DFT results

- Li3Al2GaS6 in Cm: hybrid DFT (HSE06) mixing energy relative to LiAlS₂ and LiGaS₂ in the R3m structure 0.310 meV/atom